crystal & case & theory & remark & result \\
\hline
the reaction Si3H8* → SiH3SiHSiH3* + H* on Si-terminated IrSi(011) (axes b < a < c) precovered with 8.9 Cl per nm² & 1.57 nm² cell & RPBE//rev-vdW-DF2 & the reactant is unbound in this method, so this means little & activation energy from the adsorbed reactant 1.96 eV \\
reaction Co(iPr-amd)2* → Co(CH3CH(CH3)NC(CH2)NCH(CH3)CH3)(iPr-amd)* + H* on Si-terminated CoSi2(111) precovered with 4.0 CH3 per nm² & 1.49 nm² cell, iPr-amd: N,N'-diisopropylacetamidinate & optB88-vdW//rev-vdW-DF2 & the same calculation in rev-vdW-DF2 missed its lab check on clean surfaces' barriers & activation energy from the adsorbed reactant 1.33 eV; TS energy vs. gas-phase reactant -0.38 eV \\
reaction Mo(cyclo[CCHCHCHCH])(Cp)* → Mo(Cp)* + cyclo[CCHCHCHCH]* on Si-terminated hexagonal MoSi2(10-11) & - & r²SCAN+rVV10//rev-vdW-DF2 & the same calculation in rev-vdW-DF2 missed its lab check; the saddle has no imaginary mode on a rigid slab & activation energy from the adsorbed reactant 0.34 eV \\
the reaction Rh(EtCp)(chd)* → Rh(cyclo[CH2CHCHCHCHCH])(EtCp)* + H* on Rh(111) precovered with 5.7 NH per nm² & 1.57 nm² cell, chd: 1,3-cyclohexadiene & rev-vdW-DF2 & this method missed its lab check on clean surfaces' barriers & activation energy from the adsorbed reactant 1.31 eV; TS energy vs. gas-phase reactant 0.31 eV \\
RuH(PF$_{3}$)$_{3}$(a) → Ru(PF$_{3}$)$_{3}$(a) + H(a) on RuAl(110)-Al/Ru & - & optB88-vdW//rev-vdW-DF2 & the same calculation in rev-vdW-DF2 missed its lab check; the saddle has no imaginary mode on a rigid slab & activation energy from the adsorbed reactant 0.02 eV \\
Rh(CH$_{2}$CHCH$_{2}$)(CO)$_{2}$* → Rh(CH$_{2}$CHCH)(CO)$_{2}$* + H* on Si-terminated RhSi(011) (MnP type, b < a < c) with 7.6 Cl nm⁻² preadsorbed & slab cell with a surface area of 1.58 nm² & r²SCAN+rVV10//rev-vdW-DF2 & the same calculation in rev-vdW-DF2 missed its lab check on clean surfaces' barriers; the layer rearranges into a higher form than its reference, and a lower one may exist; the barrier may be too low, as DFT didn't follow the whole path & activation energy from the adsorbed reactant 1.10 eV; TS energy vs. gas-phase reactant -0.37 eV; transition-state energy relative to that on the clean surface, both referenced to the gas phase 1.32 eV \\
the reaction (CH3)3CNH2* → CH3C(CH2)(CH3)NH2* + H* on Ru(0001) precovered with 1.3 hfac per nm² & 1.59 nm² cell, hfac: hexafluoroacetylacetonate & optB88-vdW//rev-vdW-DF2 & the same calculation in rev-vdW-DF2 missed its lab check on clean surfaces' barriers & activation energy from the adsorbed reactant 0.62 eV \\
the reaction HfCp2(NH)Cl* → HfCp2Cl* + NH* on Hf/N-terminated HfN(100) & - & rev-vdW-DF2 & this method missed its lab check; a lower path, on which other bonds change too, may exist; the barrier may be too low, as DFT didn't follow the whole path; the barrier may be far too high, as the path may not begin at the reactant's lowest pose & activation energy from the adsorbed reactant 2.09 eV \\
dissociation of adsorbed AlHI$_{2}$ into AlI$_{2}$* and H* on Al-terminated Ni$_{2}$Al$_{3}$(10$\bar{1}$1) & - & RPBE//rev-vdW-DF2 & - & activation energy from the adsorbed reactant 0.37 eV; TS energy vs. gas-phase reactant -1.50 eV \\
CH$_{3}$Cl* → CH$_{3}$* + Cl* step on the (101) face of Al/Cu-terminated θ-CuAl$_{2}$ & - & optB88-vdW//rev-vdW-DF2 & the same calculation in rev-vdW-DF2 missed its lab check & activation energy from the adsorbed reactant 0.60 eV; TS energy vs. gas-phase reactant 0.26 eV \\
the reaction (CH3)2NNH2* → N(CH3)2* + NH2* on Ir(111) precovered with 1.9 hfac per nm² & 1.61 nm² cell, hfac: hexafluoroacetylacetonate & rev-vdW-DF2 & this method missed its lab check on clean surfaces' barriers & activation energy from the adsorbed reactant 0.34 eV \\
dissociation of adsorbed HCl into Cl* and H* on Mo(321) at a Cl precoverage of 7.2 nm⁻² & slab cell with a surface area of 1.11 nm² & RPBE//rev-vdW-DF2 & the saddle has no imaginary mode on a rigid slab; the saddle is mainly another motion than the bond's breaking; the reactant is unbound in this method, so this means little & activation energy from the adsorbed reactant 0.14 eV \\
the reaction cyclo[C(CH2CH3)(SiCl3)CHCHCHCH]* → cyclo[C(CH2CH3)(SiCl2)CHCHCHCH]* + Cl* on Ni/Si-terminated NiSi(010) (axes b < a < c) & - & RPBE//rev-vdW-DF2 & may include a sideways shift of the top layer, which this method favours & activation energy from the adsorbed reactant 1.66 eV; TS energy vs. gas-phase reactant 1.23 eV \\
Co(CH$_{2}$CHCH$_{2}$)(CO)$_{3}$* → Co(CO)$_{3}$* + CH$_{2}$CHCH$_{2}$* on Cl-precovered (6.4 nm⁻²) Co/Si-terminated CoSi(100) & slab cell with a surface area of 1.56 nm² & rev-vdW-DF2 & this method missed its lab check on clean surfaces' barriers; the surface itself rearranges; the layer rearranges into a higher form than its reference, and a lower one may exist; only an estimate, as no saddle converged & activation energy from the adsorbed reactant 1.73 eV; TS energy vs. gas-phase reactant 1.09 eV; transition-state energy relative to that on the clean surface, both referenced to the gas phase 1.93 eV \\
elementary step CH$_{3}$CHC* → CH$_{2}$CHC* + H* on the Al/Cu-terminated η2-CuAl(001) surface, with cell axes ordered b < c < a & - & r²SCAN+rVV10//rev-vdW-DF2 & the same calculation in rev-vdW-DF2 missed its lab check; the barrier may be too low, as DFT didn't follow the whole path & activation energy from the adsorbed reactant 1.24 eV \\
dissociation of adsorbed AlH$_{2}$(CH$_{2}$CHCH$_{2}$) into AlH(CH$_{2}$CHCH$_{2}$)* and H* on Al-terminated NiAl(100) & - & r²SCAN+rVV10//rev-vdW-DF2 & the same calculation in rev-vdW-DF2 missed its lab check & activation energy from the adsorbed reactant 0.58 eV; TS energy vs. gas-phase reactant -3.00 eV \\